Relaxed structures from a DFT study of interstitial P in GaAlSb2 (P-4m2)

They can include metastable forms and reference structures, such as a clean host or a free molecule. Learned potentials proposed many of the starting structures, and made any amorphous part.

A periodic cell (Al12Ga12PSb24, charge +1), relaxed in DD-RSH-CAM:
49
Lattice="-4.3383 -8.6766 -6.1288 4.3383 -8.6766 6.1288 -8.6766 4.3383 6.1288" pbc="T T T"
Al -6.41 -6.583 -3.006
Al -2.241 -10.764 -2.936
Sb -1.76 -8.452 -1.725
Sb -6.565 -4.354 -1.597
Sb -2.19 -12.967 -1.451
Sb -6.747 -8.814 -1.487
Sb -2.163 -4.277 -1.52
P -4.784 -10.227 -0.674
Ga -3.788 -8.237 -0.165
Ga -4.383 -4.353 -0.072
Ga -0.01 -13.011 0.045
Ga -8.691 -4.368 0.01
Ga -0.022 -4.297 0.048
Ga -0.025 -0.016 0.041
Sb -8.579 -2.129 1.422
Sb 0.002 -10.82 1.528
Sb 0.017 -6.473 1.548
Sb -4.351 -2.268 1.51
Sb 0.056 -15.195 1.554
Sb -8.759 -6.505 1.593
Sb -4.363 -6.433 1.577
Sb -0.019 -2.138 1.605
Sb -4.549 -11.165 1.658
Al -10.707 -1.971 2.935
Al -2.21 -10.835 2.992
Al 2.167 -10.796 3.083
Al -6.574 -6.572 3.072
Al -2.151 -6.514 3.054
Al 2.13 -6.45 3.139
Al -2.215 -2.28 3.075
Al -6.497 -2.2 3.064
Al -6.688 -10.898 3.188
Sb -2.154 -8.689 4.532
Sb -6.54 -13.089 4.642
Sb -6.526 -8.699 4.627
Sb 2.164 -8.644 4.616
Sb -6.405 -4.382 4.568
Sb -6.568 -0.044 4.612
Sb -2.139 -4.419 4.651
Ga -0.008 -8.808 6.114
Ga -4.293 -8.643 6.065
Ga 0.002 -4.628 6.22
Ga -4.298 -4.394 6.157
Ga -8.485 -4.295 6.175
Ga -4.507 -0.02 6.27
Sb -4.335 -6.545 7.678
Sb -4.42 -2.226 7.693
Sb 0.044 -6.755 7.765
Al -2.172 -6.563 9.222

A periodic cell (Al12Ga12PSb24, net moment 1 μB), relaxed in DD-RSH-CAM with forces of up to 0.11 eV/Å left:
49
Lattice="-4.3383 -8.6766 -6.1288 4.3383 -8.6766 6.1288 -8.6766 4.3383 6.1288" pbc="T T T"
P -4.372 -7.653 -4.079
Al -2.268 -10.861 -3.094
Al -6.43 -6.743 -3.07
Al -2.303 -6.712 -3.116
Sb -2.242 -13.027 -1.606
Sb -6.56 -4.491 -1.571
Sb -2.179 -4.445 -1.61
Sb -6.603 -8.819 -1.453
Sb -2.191 -8.76 -1.471
Ga -4.356 -4.379 -0.079
Ga -4.391 -8.746 0.023
Ga -8.689 -4.399 0.014
Ga -0.042 -4.396 -0.022
Ga -0.044 -0.078 -0.028
Sb -4.332 -10.913 1.543
Sb -0.003 -10.647 1.471
Sb -4.335 -6.52 1.473
Sb -8.786 -2.221 1.516
Sb -4.392 -2.247 1.51
Sb -0.088 -2.25 1.489
Sb -8.74 -6.557 1.553
Sb -0.016 -6.486 1.557
Sb -0.005 -13.773 1.939
Al -6.52 -10.899 3.044
Al -6.5 -6.471 2.976
Al -6.574 -2.185 3.03
Al -2.148 -10.954 3.054
Al -2.207 -6.596 3.068
Al 2.155 -6.577 3.084
Al -2.228 -2.258 3.069
Sb -6.407 -8.653 4.443
Sb -6.527 -13.031 4.611
Sb -2.191 -8.779 4.589
Sb 2.125 -8.745 4.598
Sb -2.17 -4.426 4.594
Sb -6.502 -4.343 4.558
Sb -6.543 -0.036 4.586
Ga -8.633 -8.314 5.754
Ga -4.357 -8.717 6.136
Ga -0.035 -8.745 6.138
Ga -4.343 -4.394 6.116
Ga -8.663 -4.193 6.078
Ga -0.002 -4.402 6.153
Ga -4.424 -0.069 6.19
Sb -4.323 -6.55 7.662
Sb 0.056 -6.583 7.664
Sb -4.373 -2.251 7.68
Al -6.515 -6.565 9.166
Al -2.139 -6.53 9.205

A periodic cell (Al12Ga12PSb24, charge -1), relaxed in DD-RSH-CAM:
49
Lattice="-4.3383 -8.6766 -6.1288 4.3383 -8.6766 6.1288 -8.6766 4.3383 6.1288" pbc="T T T"
P -4.375 -7.77 -4.096
Al -6.366 -6.722 -3.161
Al -2.394 -6.602 -3.173
Al -2.274 -10.793 -3.082
Sb -2.265 -12.989 -1.643
Sb -6.554 -4.519 -1.557
Sb -6.596 -8.769 -1.464
Sb -2.187 -8.668 -1.498
Sb -2.13 -4.444 -1.547
Ga -4.337 -4.362 -0.075
Ga -4.376 -8.74 0.008
Ga -8.669 -4.374 0.035
Ga -0.036 -4.399 0.027
Ga -0.064 -0.115 -0.047
Sb -4.317 -10.91 1.536
Sb 0.009 -10.695 1.473
Sb -4.329 -6.515 1.474
Sb -0.085 -2.261 1.51
Sb -8.813 -2.205 1.545
Sb -4.4 -2.241 1.529
Sb -8.745 -6.545 1.563
Sb -0.008 -6.511 1.571
Sb -0.019 -13.831 1.868
Al -6.504 -10.907 3.042
Al -6.495 -6.464 2.975
Al -6.59 -2.175 3.044
Al -2.132 -10.993 3.057
Al 2.161 -10.94 3.056
Al -2.207 -6.6 3.076
Al 2.157 -6.567 3.092
Al -2.229 -2.233 3.089
Sb -6.415 -8.652 4.435
Sb -6.517 -13.037 4.617
Sb -2.196 -8.796 4.581
Sb 2.114 -8.754 4.579
Sb -2.177 -4.421 4.597
Sb -6.514 -4.342 4.571
Sb -6.541 -0.032 4.61
Ga -8.665 -8.348 5.728
Ga -4.363 -8.727 6.138
Ga -0.04 -8.749 6.136
Ga -4.351 -4.397 6.125
Ga 0 -4.403 6.15
Ga -8.688 -4.224 6.095
Ga -4.4 -0.061 6.194
Sb -4.323 -6.558 7.67
Sb 0.061 -6.585 7.659
Sb -4.367 -2.246 7.686
Al -2.127 -6.535 9.208

A periodic cell (Al12Ga12PSb24, charge -3), relaxed in DD-RSH-CAM:
49
Lattice="-4.3383 -8.6766 -6.1288 4.3383 -8.6766 6.1288 -8.6766 4.3383 6.1288" pbc="T T T"
Ga -4.313 -8.74 -5.893
P -3.728 -8.69 -3.625
Al -2.438 -10.582 -3.266
Al -2.458 -6.768 -3.29
Al -6.347 -6.462 -3.225
Sb -2.284 -12.743 -1.674
Sb -6.286 -8.685 -1.689
Sb -2.234 -4.593 -1.731
Sb -6.513 -4.391 -1.539
Sb -1.779 -8.646 -1.333
Ga -4.107 -8.682 -0.057
Ga -8.509 -8.646 -0.08
Ga -4.286 -4.361 -0.057
Ga -4.32 -13 0.028
Ga -8.674 -4.351 0.008
Ga 0.189 -8.682 0.316
Sb -0.112 -14.759 1.102
Sb -0.133 -2.667 1.169
Sb -8.751 -6.511 1.544
Sb -4.337 -6.501 1.516
Sb -4.338 -2.221 1.52
Sb -4.348 -10.821 1.57
Sb -8.774 -2.198 1.567
Sb 0.094 -10.811 1.736
Sb 0.107 -6.545 1.734
Al -2.055 -2.25 2.923
Al -6.524 -6.446 3.032
Al -6.533 -2.208 3.038
Al -2.177 -10.859 3.12
Al -6.523 -10.84 3.123
Al -2.183 -6.496 3.104
Al 2.25 -10.897 3.243
Al 2.273 -6.409 3.233
Sb -2.197 -8.673 4.645
Sb -6.53 -8.597 4.568
Sb -2.168 -4.314 4.622
Sb -6.457 -0.075 4.585
Sb -6.555 -13.015 4.656
Sb 2.245 -8.657 4.71
Sb -6.487 -4.332 4.657
Ga -8.804 -8.228 5.942
Ga -8.77 -0.467 5.916
Ga -4.392 -8.691 6.178
Ga 0.005 -8.68 6.162
Ga -4.316 -4.325 6.181
Sb -4.341 -6.513 7.713
Sb 0.004 -6.505 7.7
Sb -4.327 -2.116 7.672
Al -2.169 -6.52 9.253

A periodic cell (Al12Ga12PSb24, charge -2, net moment 1 μB), relaxed in DD-RSH-CAM with forces of up to 0.21 eV/Å left:
49
Lattice="-4.3383 -8.6766 -6.1288 4.3383 -8.6766 6.1288 -8.6766 4.3383 6.1288" pbc="T T T"
Ga -4.289 -8.713 -5.979
P -3.649 -8.778 -3.735
Al -2.367 -6.796 -3.258
Al -2.359 -10.66 -3.239
Al -6.386 -6.474 -3.189
Sb -6.333 -8.689 -1.663
Sb -2.221 -4.585 -1.704
Sb -2.236 -12.805 -1.618
Sb -6.497 -4.377 -1.548
Sb -1.891 -8.704 -1.324
Ga -0.088 -12.593 -0.103
Ga -8.53 -8.661 -0.069
Ga -4.327 -12.998 0.019
Ga -4.196 -8.687 -0.013
Ga -8.66 -4.351 -0.006
Ga -4.29 -4.372 -0.046
Ga 0.155 -8.57 0.261
Sb -0.092 -14.812 1.193
Sb -0.178 -2.618 1.282
Sb -8.723 -6.518 1.521
Sb -4.351 -6.502 1.533
Sb -8.741 -2.194 1.541
Sb -4.349 -2.218 1.506
Sb -4.35 -10.835 1.576
Sb 0.077 -10.714 1.689
Sb 0.091 -6.451 1.719
Al -2.136 -2.255 2.988
Al -6.525 -2.206 3.026
Al -6.526 -10.835 3.113
Al -2.169 -10.846 3.106
Al -6.532 -6.461 3.053
Al -2.191 -6.489 3.103
Al 2.232 -10.904 3.213
Al 2.272 -6.429 3.216
Sb -6.523 -13.018 4.618
Sb -2.186 -8.669 4.631
Sb -6.534 -8.613 4.587
Sb -6.5 -4.322 4.644
Sb -2.191 -4.332 4.644
Sb -6.43 -0.054 4.553
Sb 2.237 -8.674 4.69
Ga -8.71 -0.36 5.894
Ga -4.378 -8.684 6.161
Ga 0.008 -8.682 6.154
Ga -4.341 -4.338 6.188
Sb -4.348 -6.523 7.709
Sb 0.011 -6.504 7.677
Sb -4.331 -2.127 7.668
Al -2.16 -6.51 9.216

A periodic cell (Al12Ga12PSb24, net moment 1 μB), relaxed in HSE06 with forces of up to 0.12 eV/Å left:
49
Lattice="-4.3383 -8.6766 -6.1288 4.3383 -8.6766 6.1288 -8.6766 4.3383 6.1288" pbc="T T T"
Al -2.43 -10.772 -3.084
Al -2.406 -6.64 -3.1
Al -6.578 -6.545 -3.055
P -3.288 -8.71 -2.06
Sb -2.192 -12.911 -1.517
Sb -6.668 -8.715 -1.515
Sb -2.261 -4.5 -1.528
Sb -6.585 -4.378 -1.512
Ga -0.081 -4.43 -0.058
Ga -4.327 -13.039 0.027
Ga -4.477 -8.71 -0.01
Ga -8.739 -4.355 0.049
Ga -4.411 -4.368 0.011
Sb -0.146 -15.147 1.419
Sb -0.154 -2.237 1.404
Sb -4.364 -10.859 1.532
Sb -4.402 -6.543 1.526
Sb -4.432 -2.208 1.535
Sb -8.814 -6.534 1.576
Sb 0.008 -6.462 1.634
Sb -8.792 -2.165 1.552
Sb 0.004 -10.933 1.655
Al 2.184 -10.952 3.13
Al -2.22 -10.871 3.108
Al -6.522 -10.836 3.099
Al -6.572 -6.489 3.086
Al -2.226 -6.53 3.074
Al 2.179 -6.46 3.145
Al -6.593 -2.23 3.096
Al -2.248 -2.189 3.055
Sb -9.453 -4.342 4.178
Sb -6.549 -13.028 4.604
Sb -6.52 -8.656 4.598
Sb -2.201 -8.684 4.603
Sb 2.109 -8.71 4.582
Sb -2.113 -4.35 4.592
Sb -6.587 -0.05 4.588
Sb -6.283 -4.36 4.695
Ga -4.365 -8.691 6.135
Ga -0.041 -8.711 6.14
Ga 4.271 -8.688 6.098
Ga -8.696 -8.617 6.087
Ga -4.173 -4.353 6.228
Ga -4.462 -0.018 6.152
Ga -8.311 -4.36 6.479
Sb -4.349 -6.548 7.678
Sb -0.054 -6.538 7.657
Sb -4.353 -2.166 7.697
Al -2.208 -6.537 9.223

A periodic cell (Al12Ga12PSb24, atomic moments summing to 0.5 μB), relaxed in r2SCAN+rVV10 with forces of up to 0.13 eV/Å left:
49
Lattice="-4.3383 -8.6766 -6.1288 4.3383 -8.6766 6.1288 -8.6766 4.3383 6.1288" pbc="T T T"
Al -2.425 -10.752 -3.075
Al -2.404 -6.656 -3.086
Al -6.579 -6.548 -3.059
P -3.315 -8.71 -2.05
Sb -2.191 -12.9 -1.514
Sb -6.681 -8.716 -1.511
Sb -2.258 -4.505 -1.525
Sb -6.586 -4.382 -1.511
Ga -0.082 -4.432 -0.055
Ga -4.49 -8.714 -0.005
Ga -4.411 -4.363 0.004
Ga -8.733 -4.353 0.053
Sb -0.14 -15.148 1.416
Sb -0.15 -2.239 1.401
Sb -4.364 -10.863 1.527
Sb -4.401 -6.54 1.515
Sb -8.794 -2.161 1.548
Sb -4.426 -2.206 1.526
Sb 0.001 -10.931 1.648
Sb -8.81 -6.538 1.569
Sb 0.012 -6.461 1.634
Al 2.183 -10.957 3.126
Al -2.221 -10.871 3.109
Al -6.52 -10.836 3.1
Al -6.565 -6.491 3.083
Al -2.227 -6.529 3.071
Al -6.588 -2.226 3.087
Al -2.246 -2.192 3.055
Al 2.181 -6.456 3.152
Sb -9.462 -4.34 4.188
Sb -6.546 -13.026 4.61
Sb -6.52 -8.656 4.604
Sb -2.204 -8.681 4.605
Sb 2.112 -8.715 4.583
Sb -2.116 -4.352 4.597
Sb -6.593 -0.053 4.59
Sb -6.279 -4.355 4.694
Ga -4.365 -8.688 6.135
Ga -0.041 -8.712 6.135
Ga 4.271 -8.69 6.098
Ga -8.698 -8.619 6.09
Ga -4.472 -0.022 6.149
Ga 0.009 -4.364 6.151
Ga -4.175 -4.35 6.232
Ga -8.307 -4.355 6.479
Sb -0.057 -6.54 7.648
Sb -4.346 -6.546 7.674
Sb -4.354 -2.164 7.695
Al -2.205 -6.535 9.226
